When glassy Te0.384Ge0.21Sb0.19Si0.12Se0.096 is calculated with a learned potential, the density (d) is 5.032 g cm⁻³, the atomic number density is 30.814 atoms/nm³ and the MCN is 3.003.

We ran r2SCAN+rVV10 on amorphous As33Ge32Se35 (remark: a learned potential made the glass; this method failed its lab check; its conductivities tend to be low) and found that its κAF(600 K) is 0.186 W/mK.